First-principles data

crystal & symmetry & case & method & theoretical band gap [eV] \\
\hline
Ge₂H₄O₂SSe & Pc & - & r²SCAN+D3(BJ) & 2.53 \\
AlGaSe₂Te & R3m & - & HSE06+D3(BJ) & 0.78 \\
LaHI₂ & P6₃/mmc & - & rev-vdW-DF2 & 2.86 \\
Mg2HgZnS4 & Cm & +3% biaxial strain in the (010) plane, other dimensions held & PBEsol & 1.10 \\